Formula & Space group & Method & Result \\
\hline
Cu$_2$O$_{11}$V$_4$ & P$\bar{1}$ & r²SCAN & largest atomic moment 0.28 μB; magnetisation 0.00 T; size of the spin polarisation at Fermi level 100 %; lead of parallel spins over the best other order -183 meV per magnetic atom \\
CaN$_6$ & Fddd & HSE & calculated least direct gap 4.76 eV \\